Computed values

At the r²SCAN level, O interstitial in low-density amorphous InGaZnO4 (5.53 g/cm³) (charge -2, as an oxide ion, with O bonded to Ga at 1.83 Å, In at 2.12 Å, In at 2.27 Å) (remark: a learned potential made the glass) shows a highest harmonic vibrational frequency of the defect atoms (host fixed) of 652 cm^-1 and an AIM charge q(O) of that atom of -1.32 e.
At the ωB97M-V//ωB97X-D3(BJ) level, CuI2⁻(g) → CuI⁻(g) + I(g) (remark: not checked against measurements; the double hybrid and the other functionals disagree) shows a 0 K dissociation energy of 4.32 eV.